Within r²SCAN ΔSCF on r²SCAN+rVV10 geometries, a surface Hf atom (bonded to 5 O and F, and to F of the adsorbate; 3.3 Å below the adsorbate-free surface's top heavy atom) beside intact adsorbed SiF4 on amorphous HfO2 with 6.7 F atoms/nm² (coverage 0.84 per nm²) (remark: its lab check passed, but had no case like this; one small patch, and a learned potential made the glass; the surface is metastable, as it has a lower form; its calibration, in a metal, may not carry over; a bond of the surface opens; less sure for a transition metal in a compound) is found to have a Hf 4f7/2 binding energy (referenced to the vacuum level of the adsorbate-free surface, calibrated to one measured line) of 22.53 eV.